First-principles data

| crystal | symmetry | method | remark | result |
|---|---|---|---|---|
| orthorhombic copper sesquioxide (Cu2O3) | Fdd2, #43 | r2SCAN+SOC | The undoped crystal's own electrons and holes change the coefficient by 10 μV/K or more up to 10¹⁸ per cm³ at 300 K, up to 10²⁰ at 600 K and up to 10²¹ at 900 K, and the second set's often at heavier doping and lower temperature too. Those values, of which some even have their sign reversed, hang on the gap, and on giving electrons and holes the same relaxation time. r2SCAN usually makes a gap too narrow. HSE06 gives these bands a gap of 1.52 eV; The holes are so heavy that they may hop rather than move in bands, which the calculation assumes | undoped Seebeck coefficient α at room temperature (scattering rate ∝ DOS) -711 uV/K; undoped Seebeck coefficient α at 600 K (scattering rate ∝ DOS) -374 uV/K; undoped Seebeck coefficient α at 900 K (scattering rate ∝ DOS) -259 uV/K |
| Sr5Ge3 | I4/mcm | DFT (r2SCAN) | has imaginary modes | minimum phonon frequency (negative if imaginary) -8 cm-1 |